{"compound": "molybdenum disilicide", "space_group": "#139", "system": "stoichiometric composition", "method": "PBEsol + transition-state theory with r²SCAN vibrations", "remark": "the same calculation in r2SCAN missed its lab check on diffusion in compounds; a lower path may exist; may not be converged with the cell's size", "Ea of the formula-unit net-transport diffusivity (not tracer) at 300 °C, ∥ c [eV]": 8.45, "log10 Dc of whole formula units (Dc in cm²/s, net transport along c, not tracer) at 100 °C": -111.3, "log10 Dc of whole formula units (Dc in cm²/s, net transport along c, not tracer) at 300 °C": -71.5, "log10 Dc of whole formula units (Dc in cm²/s, net transport along c, not tracer) at 400 °C": -60.5}
{"compound": "Al3 Hf1", "space_group": "#139", "system": "Hf-rich by 0.2 at.%, D0_22 phase", "method": "r²SCAN + transition-state theory with r²SCAN vibrations", "remark": "this method missed its lab check on diffusion in compounds; a lower path may exist", "Ea of the formula-unit net-transport diffusivity (not tracer) at 300 °C, ∥ c [eV]": 3.37, "log10 Dc of whole formula units (Dc in cm²/s, net transport along c, not tracer) at 100 °C": -47.8, "log10 Dc of whole formula units (Dc in cm²/s, net transport along c, not tracer) at 300 °C": -32.0, "log10 Dc of whole formula units (Dc in cm²/s, net transport along c, not tracer) at 400 °C": -27.6, "pre-exponential factor of the net-transport (non-tracer) diffusion coefficient of whole formula units along the c axis [cm²/s]": 0.005, "diffusional activation volume, net transport of stoichiometric formula units rather than tracer, c direction [atomic volumes]": 0.78}